Computed values

At the PBEsol on r2SCAN geometries level, vacancy-assisted ruthenium migration in ScAl (#221) (starting from Ru_Sc + V_Sc, lowest-energy pair with Ru moved to the Al site) (remark: not checked against measurements; may not be converged with the cell's size; the host rearranges differently round the pair and the lone vacancy) shows a binding energy of the solute–vacancy pair (positive values mean binding) of 0.23 eV.